Simulation summary

Crystal; Symmetry; System; Functional; Remark; Result
Ba3Al3As5; R-3c, no. 167; selenium on the arsenic site, 18e (0.63, 0, 0.25); r2SCAN+rVV10 with HSE06 band edges; -; "ε(0/+) − Ev 1.85 eV; Ec − ε(0/+) 0.09 eV; ε(−/0) − Ev 1.85 eV; Ec − ε(−/0) 0.09 eV"
GaAl3Sb4; P-43m; Fe on Ga's site; hybrid DFT (HSE06); -; "ε(−/0) − Ev 0.19 eV; Ec − ε(−/0) 0.93 eV"
Ba2ZnSb2; Ibam, no. 72; lanthanum on the barium site; hybrid DFT (HSE06); -; "ε(0/+) − Ev 0.77 eV; Ec − ε(0/+) 0.03 eV"
Ba2B4Se13; P21/c, no. 14; nitrogen on the selenium site, 4e (0.09, 0.12, 0.49); r2SCAN with HSE06 band edges; -; "ε(−/0) − Ev 0.95 eV; Ec − ε(−/0) 1.29 eV"
SrMg3TiN4; I41/a, no. 88; magnesium-on-strontium antisite defect; hybrid DFT (HSE06); -; "ε(0/+) − Ev 0.15 eV; Ec − ε(0/+) 3.45 eV; ε(−/0) − Ev 3.34 eV; Ec − ε(−/0) 0.26 eV; ε(2−/−) − Ev 3.54 eV; Ec − ε(2−/−) 0.06 eV"
ordered GaAs0.75P0.25; P-43m, no. 215; arsenic-on-gallium antisite defect; r2SCAN with HSE06 band edges; further charges may be stable; "ε(+/2+) − Ev 0.43 eV; Ec − ε(+/2+) 1.24 eV; ε(0/+) − Ev 0.82 eV; Ec − ε(0/+) 0.85 eV"
ordered Mg0.5Zn0.5Se; Pmn21, no. 31; nitrogen on the selenium site, at (0, 0.87, 0.24), Wyckoff 2a; r2SCAN+rVV10 with HSE06 band edges; further charges may be stable; "ε(−/0) − Ev 0.47 eV; Ec − ε(−/0) 2.51 eV"
ScVO2(SeO3)2; P21/c, no. 14; chromium on the scandium site; hybrid DFT (HSE06); -; "ε(0/+) − Ev 0.49 eV; Ec − ε(0/+) 3.47 eV; ε(−/0) − Ev 3.00 eV; Ec − ε(−/0) 0.95 eV"
Ba4Ti3O10; Fmm2, no. 42; oxygen vacancy, 8c lattice site at (0, 0.07, 0.52) in reduced coordinates; r2SCAN with HSE06 band edges; further charges may be stable; "ε(+/2+) − Ev 3.28 eV; Ec − ε(+/2+) 0.56 eV"
ordered Hg0.5Zn0.5S; Pmn21, no. 31; native mercury interstitial; r2SCAN with HSE06 band edges; further charges may be stable; "ε(0/2+) − Ev 1.31 eV; Ec − ε(0/2+) 0.18 eV"
alpha-Ga2O3; R-3c; O vacancy; r2SCAN with HSE06 band edges; further charges may be stable; "ε(0/2+) − Ev 3.17 eV; Ec − ε(0/2+) 1.46 eV"
PZT 40/60 (Pb5Zr2Ti3O15); Pmm2, no. 25; titanium vacancy, Wyck. 2h, x/a = 0.5, y/b = 0.31, z/c = 0.45; hybrid DFT (HSE06); -; "ε(0/+) − Ev 0.48 eV; Ec − ε(0/+) 2.88 eV; ε(4−/0) − Ev 0.71 eV; Ec − ε(4−/0) 2.65 eV"
Mg2ZnTe3; Cc; Zn on Te's site, site 4a at 0.38 0.08 0.14; DD-RSH-CAM; -; "ε(2−/−) − Ev 3.01 eV; Ec − ε(2−/−) 0.53 eV"
Sr3MgPtO6; R-3c; N on O's site; DD-RSH-CAM; -; "ε(0/+) − Ev 1.85 eV; Ec − ε(0/+) 4.29 eV; ε(−/0) − Ev 3.25 eV; Ec − ε(−/0) 2.89 eV"
wurtzstannite CZTS; -; iron on the tin site; r2SCAN with HSE06 band edges; -; "ε(−/0) − Ev 0.10 eV; Ec − ε(−/0) 1.12 eV"
AgScS2; P-3m1, no. 164; native scandium interstitial; r2SCAN with HSE06 band edges; further charges may be stable; "ε(2+/3+) − Ev 1.82 eV; Ec − ε(2+/3+) 0.12 eV; ε(+/2+) − Ev 1.88 eV; Ec − ε(+/2+) 0.05 eV; ε(0/+) − Ev 1.92 eV; Ec − ε(0/+) 0.01 eV"
CuAu-ordered Ga0.5Al0.5N; P-4m2, no. 115; nitrogen-on-gallium antisite defect; DD-RSH-CAM; -; "ε(+/2+) − Ev 1.54 eV; Ec − ε(+/2+) 3.26 eV; ε(0/+) − Ev 2.64 eV; Ec − ε(0/+) 2.16 eV; ε(−/0) − Ev 2.84 eV; Ec − ε(−/0) 1.95 eV"
AgIn2SbTe2; Cmc21, no. 36; carbon on the antimony site; hybrid DFT (HSE06); -; "ε(−/0) − Ev 0.17 eV; Ec − ε(−/0) 0.30 eV"
RbNaS; P4/nmm; interstitial Na; r2SCAN+rVV10 with HSE06 band edges; -; "ε(0/+) − Ev 3.39 eV; Ec − ε(0/+) 0.08 eV"
Mg2SnGeN4; Pmn21, no. 31; neodymium on the magnesium site; hybrid DFT (HSE06); 4f levels left out; "ε(0/+) − Ev 2.70 eV; Ec − ε(0/+) 0.03 eV"
Mg2(BO3)F; Pnma, no. 62; boron vacancy; hybrid DFT (HSE06); -; "ε(+/2+) − Ev 0.06 eV; Ec − ε(+/2+) 6.48 eV; ε(−/+) − Ev 2.62 eV; Ec − ε(−/+) 3.92 eV; ε(2−/−) − Ev 3.45 eV; Ec − ε(2−/−) 3.09 eV"
antifluorite lithium oxide; -; vanadium on the lithium site; DD-RSH-CAM; -; "ε(0/+) − Ev 6.81 eV; Ec − ε(0/+) 2.30 eV; ε(−/0) − Ev 7.95 eV; Ec − ε(−/0) 1.17 eV"
CaSc2TiO6; R3, no. 146; fluorine on the oxygen site, Wyckoff site 9b, x = 0.08, y = 0.71, z = 0.28; r2SCAN with HSE06 band edges; further charges may be stable; "ε(0/+) − Ev 4.08 eV; Ec − ε(0/+) 1.13 eV"
Ca2GeSiN4; I-4; Ca on Ge's site; hybrid DFT (HSE06); -; "ε(−/0) − Ev 1.32 eV; Ec − ε(−/0) 3.69 eV; ε(2−/−) − Ev 1.83 eV; Ec − ε(2−/−) 3.17 eV"